First-principles data

We ran r²SCAN+rVV10 on monoclinic C$_{16}$H$_{14}$N$_4$O [P2$_1$] and found that its field gradient Vzz (O) is 17.4 ×10²¹ V/m², its field gradient's asymmetry (O) is 0.72, its quadrupole coupling size (O) is 10.8 MHz and its highest NQR line (O) is 2.98 MHz.